Calculated properties

According to PBE linear response, Monte Carlo, Mn3Fe3Si2P (P-62m) (transition: Curie) has a Curie temperature by linear response of 1011 K. According to PBE linear response, Monte Carlo, Mn₃Ru₃BAs₂ (P6̄2m) (transition: Curie) has a Curie temperature by linear response of 326 K.